According to WC, the (110) surface of Hf2Au (space group I4/mmm) (6.8 Å film) (remark: doubtful: it includes the strain energy of another functional's geometry) has an E_surf of 2.12 J m-2.

At the PBEsol level, a (100) slab of orthorhombic strontium stannate (space group Pnma) (8.7 Å thick) (remark: doubtful: it includes the strain energy of another functional's geometry) shows an E_surf of 1.32 J m-2.

At the PBE+D3 level, the (11-20) surface of CaZn2As2 (space group P-3m1) (6.3 Å film) (remark: doubtful: it includes the strain energy of another functional's geometry) shows an E_surf of 0.91 J m-2.

At the PBE level, a (001) slab of SnGe2O6 (space group C2/c) (8.0 Å thick) (remark: doubtful: it includes the strain energy of another functional's geometry) shows an E_surf of 1.23 J m-2.